Simulation summary

[DFT-LDA] Cr₃WSb₈ (P422): net spin moment = 0.62 μ_B/atom